Simulation summary

Q: What does revPBE give for rhombohedral Co2CuO4 [R3m]?
A: The density of states N(E) averaged over approximately E_F ± 0.4 eV is 0.618 states/eV per atom, the spin polarization near E_F is -3.13 % and the maximum atom-resolved spin moment is 2.382 Bohr magnetons.

Task: estimate the PBEsol result for NbMn2 [P63/mmc].
Answer: density of states N(E) averaged over approximately E_F ± 0.4 eV 1.486 states/eV per atom, spin polarization near E_F 0.41 % and maximum atom-resolved spin moment 0.541 Bohr magnetons